Computed values

At the PBEsol level, Zr₃Pd₅ (space group P4/mmm) (uniaxial [110] strain of +1.5%) shows a N(E) within ~0.2 eV of EF of 0.536 states/eV per atom, a strain energy of 2.574 meV atom⁻¹ and a longitudinal stress in uniaxial tension (+) or compression (−) of 3.231 GPa. At the HSE06+D3(BJ) level, C28H22O2S4 (space group P21/c) (remark: doubtful: the cell isn't fully relaxed) shows an electron effective mass m* of 3.02 m₀.